Computed values

1. MgHgZnS3 (magnesium mercury zinc sulfide) (Imm2, orthorhombic): DFT (PBEsol) Debye characteristic temperature from elastic data 247.2 K, hole effective mass (harmonic mean over directions) 0.361 m_e
2. Ge4SSe3, gallium dopant on a germanium site (site 3 of 4) in a sheet, 1 out of 16: hybrid DFT (HSE06) valence band maximum below the vacuum level 4.35 eV
3. intermetallic Ca2Pt3Sn (R-3m, rhombohedral), palladium dopant on a platinum site, 1 out of 12: OFR2 (remark: doubtful: it includes the strain energy of another functional's geometry) substitution energy E_sub 0.28 eV
4. D022 TiAl3, antimony dopant on a titanium site, Sb doping level: 20%: r2SCAN+D3(BJ) density of states N(E) averaged over approximately EF ± 0.4 eV 0.370 states/eV per atom
5. Nb3Te2Se4 (P1, triclinic): vdW-DF3-opt2 density of states N(E) averaged over approximately EF ± 0.4 eV 0.773 states/eV per atom
6. intermetallic YRuGa (P-6m2, hexagonal): r2SCAN+SOC density of states N(E) averaged over approximately EF ± 0.4 eV 0.608 states/eV per atom
7. intermetallic Fe3Ni4Ga (Fmmm, orthorhombic): DFT (PBEsol) volume per atom 11.0 Å3/atom
8. intermetallic Fe3Co4 (I4/mmm, tetragonal), neutral cobalt vacancy (14-fold site), 35-atom simulation cell, Fe-rich chemical potentials: DFT (r2SCAN) formation energy 1.65 eV
9. Sb3Se2 (R-3m, rhombohedral): optB88-vdW density of states N(E) averaged over approximately EF ± 0.4 eV 0.495 states/eV per atom
10. TaAu5 (Amm2), Hf substituting for Ta, 1 in 6: DFT-LDA density of states N(E) averaged over approximately EF ± 0.4 eV 0.506 states/eV per atom
11. Ta5TiC5Si (Cm): DFT (PBEsol) density of states N(E) averaged over approximately EF ± 0.4 eV 0.329 states/eV per atom, G_VRH 111.9 GPa, isotropic Young's modulus in the Voigt–Reuss–Hill (VRH) scheme 279.0 GPa, Poisson's ratio (Voigt–Reuss–Hill average) 0.246
12. intermetallic Mg3In (P63/mmc, hexagonal), tin dopant on an indium site, 1 out of 12: MACE-MPA-0 (machine-learned potential) substitution energy E_sub -0.15 eV
13. intermetallic Zn7Al (P-6m2, hexagonal), neutral zinc vacancy (site 2 of 3), 48-atom simulation cell, Zn-rich chemical potentials: hybrid DFT (HSE06) (remark: doubtful: it includes the strain energy of another functional's geometry) formation energy 0.38 eV
14. Pd3Sb2 (palladium antimonide) (Ibam, orthorhombic), (010) facet, 16.3 Å thick: HSEsol density of states N(E) averaged over approximately EF ± 0.2 eV 0.313 states/eV per atom
15. intermetallic PtNi3 (P63/mmc, hexagonal), cobalt dopant on a nickel site, 1 out of 18: DFT (PBEsol) density of states N(E) averaged over approximately EF ± 0.4 eV 1.553 states/eV per atom, near-EF spin polarization -58.76 %, total magnetic moment per cell 15.99 μB, highest spin magnetic moment among all atomic sites 1.926 μB
16. intermetallic Ag4In5, (100) film, ≈10 Å thick, In → Au substitution at the outermost In sites: DFT (PBEsol) calculated band-gap energy 0.00 eV
17. La2Pd3AuAs4 (lanthanum palladium gold arsenide) (P-4m2, tetragonal), neutral arsenic vacancy (site 3 of 3), relative to the pure elements, supercell of 30 atoms: optPBE-vdW (remark: doubtful: it includes the strain energy of another functional's geometry) formation energy 1.05 eV
18. alpha-Rb2Te (Pnma, orthorhombic), (010) facet, 11.0 Å thick: optB88-vdW (remark: doubtful: it includes the strain energy of another functional's geometry) surface energy per unit area 0.31 J/m²
19. Rb2NiS2 (rubidium nickel sulfide), (010) film, roughly 11 angstroms thick, using the ordered phase's crystallographic axes: DFT (r2SCAN) electron affinity (EA) 3.47 eV
20. intermetallic Pt6Ag5 (C2/m, monoclinic), (100) facet, 7.4 Å thick: EAM (force field) surface energy per unit area 2.02 J/m²
21. Cu2HgSnSSe3 (Cm, monoclinic), chlorine dopant on a selenium site (site 1 of 2), 1 out of 12: r2SCAN+rVV10 (remark: doubtful: it includes the strain energy of another functional's geometry) substitution energy E_sub 0.12 eV
22. MgPtPd2 (P4/mmm): hybrid DFT (HSE06) density of states N(E) averaged over approximately EF ± 0.4 eV 0.588 states/eV per atom
23. Rb9BaCu2Sb4 (rubidium barium copper antimonide) (P1, triclinic), middle impurity pair: DFT (PBEsol) (remark: doubtful: the moment doesn't fit the electron count, so bands are partly filled on this k-mesh) total magnetic moment per cell 1.027 μB, highest spin magnetic moment among all atomic sites 0.129 μB
24. LaY3Sb3Bi (Immm, orthorhombic): DFT (r2SCAN) formation energy referenced to the I4/mmm phases of La4Sb3Bi and Y4Sb3Bi 22.45 meV per atom